Simulation summary

Task: estimate the r²SCAN+rVV10 result for a free-standing ZrO2 slab (parent phase: polar orthorhombic Pca21, orientation: (010), cation layers: 12) (without surface passivation, polar axis along [001]) (remark: the same calculation in HSE06 missed its lab check; the k-mesh can miss a band edge).
Answer: ionisation energy (from the bulk band edge, mean of both faces) 7.54 eV